Within harmonic transition-state theory on rev-vdW-DF2, the reaction Ru(cymene)(tmm)* → Ru(CH2C(CH)CH2)(cymene)* + H* on Ru(0001) precovered with 1.9 tmm per nm² (1.59 nm² cell, cymene: p-cymene, tmm: trimethylenemethane) (remark: this method missed its lab check on clean surfaces' barriers; the barrier may be too low, as DFT didn't follow the whole path; may be too fast, as any rise to the separated fragments isn't counted) is found to have a log10 of the forward rate constant in s⁻¹ at 200 °C of 10.0, a log10 of the forward rate constant in s⁻¹ at 300 °C of 10.3 and a log10 of the forward rate constant in s⁻¹ at 400 °C of 10.5.

the reaction TaCl5* → TaCl4* + Cl* on Al-terminated Al3Ta(110) precovered with 5.0 C2H5 per nm² (1.4 nm² cell) was studied in harmonic transition-state theory on rev-vdW-DF2 (remark: this method missed its lab check on clean surfaces' barriers; the layer rearranges into a higher form than its reference, and a lower one may exist; no saddle was found on the path; may be too fast, as any rise to the separated fragments isn't counted), where its log10 of the forward rate constant in s⁻¹ at 200 °C equals 4.6, its log10 of the forward rate constant in s⁻¹ at 300 °C equals 6.4, its log10 of the forward rate constant in s⁻¹ at 400 °C equals 7.6 and its log₁₀ of the reaction probability per gas-surface collision at 300 °C, without blocking by the layer equals -7.1.

Within harmonic transition-state theory on rev-vdW-DF2, the elementary step AlCl3* → AlCl2* + Cl* on CoAl(110) (Al/Co termination, CO precoverage 6.6 nm⁻²) (0.91 nm² cell) (remark: this method missed its lab check on clean surfaces' barriers; the layer rearranges into a higher form than its reference, and a lower one may exist; the saddle has no imaginary mode on a rigid slab; may be too fast, as any rise to the separated fragments isn't counted) is found to have a log10 of the forward rate constant in s⁻¹ at 200 °C of 0.6, a log10 of the forward rate constant in s⁻¹ at 300 °C of 2.7 and a log10 of the forward rate constant in s⁻¹ at 400 °C of 4.1.

Within harmonic transition-state theory on rev-vdW-DF2, the reaction Ir(Me-amd)(CO)2* → Ir(Me-amd)(CO)* + CO* on Ir(111) precovered with 1.9 Me-amd per nm² (1.61 nm² cell, Me-amd: N,N'-dimethylacetamidinate) (remark: this method missed its lab check on clean surfaces' barriers; may be too fast, as any rise to the separated fragments isn't counted) is found to have a log10 of the forward rate constant in s⁻¹ at 200 °C of 10.8, a log10 of the forward rate constant in s⁻¹ at 300 °C of 11.1, a log10 of the forward rate constant in s⁻¹ at 400 °C of 11.3 and a log₁₀ of the reaction probability per gas-surface collision at 300 °C, without blocking by the layer of 0.0.